Computed values

* HfTaGe2 (space group P4/mmm): r2SCAN meta-GGA mass per unit volume 11.20 g/cm³, average nearest-neighbor distance 2.652 angstrom, lattice constant a 3.757 angstrom, c 5.304 angstrom, mean distance between the germanium site and the 6 closest atoms 2.655 angstrom
* As1 Au3 Ca3 P1 Sb1 (space group #174): MACE-MPA-0 (machine-learned potential) (remark: without LO-TO splitting) highest Γ-point phonon frequency 210 1/cm